Calculated properties

| Formula | Space group | expt. | Method | Result |
|---|---|---|---|---|
| Cs2MgBr4 | I4/mmm | - | r2SCAN | calculated density 3.90 g/cm3; decomposition energy ΔEd (compound minus competing phases) 9 meV atom⁻¹; cohesive energy 3.13 eV atom⁻¹ |
| Fe4Co | I4/mmm | - | r²SCAN+rVV10 | calculated density 8.23 g/cm3; decomposition energy ΔEd (compound minus competing phases) -7 meV atom⁻¹; cohesive energy 5.05 eV atom⁻¹; electronic density of states at the Fermi level N(EF) 0.40 per eV per atom |
| Zn4MoZr5 | P4/mmm | - | r2SCAN | calculated density 7.29 g/cm3; decomposition energy ΔEd (compound minus competing phases) 10 meV atom⁻¹; cohesive energy 4.27 eV atom⁻¹; electronic density of states at the Fermi level N(EF) 0.54 per eV per atom |
| Y4HfN4 | I4/m | - | r2SCAN | calculated density 6.93 g/cm3; decomposition energy ΔEd (compound minus competing phases) 82 meV atom⁻¹; cohesive energy 6.35 eV atom⁻¹; electronic density of states at the Fermi level N(EF) 0.41 per eV per atom |
| Hf7WP16O56 | P1 | - | r2SCAN | calculated density 4.02 g/cm3; decomposition energy ΔEd (compound minus competing phases) 3 meV atom⁻¹; cohesive energy 6.12 eV atom⁻¹ |
| Rh2O3 | R-3c | density 8.02 g/cm³ (I, corundum, 298 K, X-ray density) | r2SCAN | calculated density 7.97 g/cm3; decomposition energy ΔEd (compound minus competing phases) 7 meV atom⁻¹; cohesive energy 4.77 eV atom⁻¹ |
| Mg4EuLa | F-43m | - | r²SCAN+rVV10 | calculated density 3.78 g/cm3; decomposition energy ΔEd (compound minus competing phases) 4 meV atom⁻¹; cohesive energy 2.45 eV atom⁻¹; electronic density of states at the Fermi level N(EF) 0.80 per eV per atom |
| RuNb | P4/mmm | - | r2SCAN | calculated density 10.21 g/cm3; decomposition energy ΔEd (compound minus competing phases) 81 meV atom⁻¹; cohesive energy 6.57 eV atom⁻¹; electronic density of states at the Fermi level N(EF) 1.12 per eV per atom |